the reaction cyclo[C(C(CH2)2)CH(O)CHC(C)CHCH]* + O* → cyclo[C(C(CH)(CH2))CH(O)CHC(C)CHCH]* + OH* on Ru(0001) by harmonic transition-state theory on rev-vdW-DF2 (remark: this method missed its lab check on barriers) -> base-10 logarithm of the per-site forward rate constant in s⁻¹ at 200 °C and unit coverages -6.0, base-10 logarithm of the per-site forward rate constant in s⁻¹ at 300 °C and unit coverages -2.6, base-10 logarithm of the per-site forward rate constant in s⁻¹ at 400 °C and unit coverages -0.2, log10 of the reverse rate coefficient in s⁻¹ per surface site at 300 °C, for unit coverages of the reacting species 4.7
C2H2* dissociation to 2 CH* on Rh(111) pre-covered with 11.9 O atoms/nm², 1.01 nm² cell by harmonic transition-state theory on r²SCAN+rVV10//rev-vdW-DF2 (remark: the same calculation in rev-vdW-DF2 missed its lab check on clean surfaces' barriers; the layer rearranges into a higher form than its reference, and a lower one may exist; the slab's lower magnetic state isn't used) -> log10 k_fwd (s⁻¹) at 200 °C -1.8, log10 k_fwd (s⁻¹) at 300 °C 0.9, log10 k_fwd (s⁻¹) at 400 °C 2.7, log10 of the reverse rate coefficient in s⁻¹ per surface site at 300 °C, for unit coverages of the reacting species 2.0
reaction TiBr4* + SiCl3* → TiBr3* + SiBrCl3* on Si/Ti-terminated C54-TiSi2(131) (axes a < b < c) by harmonic transition-state theory on RPBE//rev-vdW-DF2 (remark: close to its periodic image, so may depend on the cell's size; further bonds break past the saddle) -> base-10 logarithm of the per-site forward rate constant in s⁻¹ at 200 °C and unit coverages -2.2, base-10 logarithm of the per-site forward rate constant in s⁻¹ at 300 °C and unit coverages 0.4, base-10 logarithm of the per-site forward rate constant in s⁻¹ at 400 °C and unit coverages 2.1, log10 of the reverse rate coefficient in s⁻¹ per surface site at 300 °C, for unit coverages of the reacting species 8.3
the reaction acac* + NH3* → Hacac* + NH2* on Cu(111), Hacac: acetylacetone (enol), acac: acetylacetonate by harmonic transition-state theory on rev-vdW-DF2 (remark: this method missed its lab check on barriers; a lower minimum lies just before the saddle) -> base-10 logarithm of the per-site forward rate constant in s⁻¹ at 200 °C and unit coverages 4.5, base-10 logarithm of the per-site forward rate constant in s⁻¹ at 300 °C and unit coverages 5.8, base-10 logarithm of the per-site forward rate constant in s⁻¹ at 400 °C and unit coverages 6.7
the reaction CHNH2* → CHNH* + H* on Mo(111) by harmonic transition-state theory on RPBE//rev-vdW-DF2 -> log10 k_fwd (s⁻¹) at 200 °C 6.6, log10 k_fwd (s⁻¹) at 300 °C 7.8, log10 k_fwd (s⁻¹) at 400 °C 8.7, log10 of the reverse rate coefficient in s⁻¹ per surface site at 300 °C, for unit coverages of the reacting species 2.5
COOH* fragmentation step giving CO* + OH* on an Pt(111) slab by harmonic transition-state theory on RPBE//rev-vdW-DF2 -> log10 k_fwd (s⁻¹) at 200 °C 7.7, log10 k_fwd (s⁻¹) at 300 °C 8.7, log10 k_fwd (s⁻¹) at 400 °C 9.5, log10 of the reverse rate coefficient in s⁻¹ per surface site at 300 °C, for unit coverages of the reacting species 9.9
the reaction CH2CH* → CH2C* + H* on Ni/Si-terminated NiSi(111) by harmonic transition-state theory on optB88-vdW//rev-vdW-DF2 (remark: the same calculation in rev-vdW-DF2 missed its lab check on barriers) -> log10 k_fwd (s⁻¹) at 200 °C -6.8, log10 k_fwd (s⁻¹) at 300 °C -3.3, log10 k_fwd (s⁻¹) at 400 °C -0.8, log10 of the reverse rate coefficient in s⁻¹ per surface site at 300 °C, for unit coverages of the reacting species -0.5
the reaction Ti(CH3CH(CH3)O)* → Ti* + CH3CH(CH3)O* on N/Ti-terminated TiN(100) by harmonic transition-state theory on r²SCAN+rVV10//rev-vdW-DF2 (remark: the same calculation in rev-vdW-DF2 missed its lab check on barriers) -> log10 k_fwd (s⁻¹) at 200 °C -4.2, log10 k_fwd (s⁻¹) at 300 °C -1.3, log10 k_fwd (s⁻¹) at 400 °C 0.7, log10 of the reverse rate coefficient in s⁻¹ per surface site at 300 °C, for unit coverages of the reacting species 11.3